Simulation summary

Task: estimate the r2SCAN meta-GGA result for B82-Zr2Al in P63/mmc.
Answer: energy of formation -0.41 eV/atom

Q: What does GGA-PBEsol give for AgTaO3 in R-3c (remark: without LO-TO splitting)?
A: The top optical phonon is 901 cm-1.

Q: What does SG4 give for orthorhombic Ge7C3 in Imm2, #44?
A: The volume is 15.6 Å³/atom.

Q: What does GGA-PBEsol give for rhombohedral ordered Sc0.5In0.5N in R3m, #160 (uniaxial strain ε = +0.75% along [0001])?
A: The lowest optical phonon at the zone centre (negative if imaginary) is 105.3 cm⁻¹.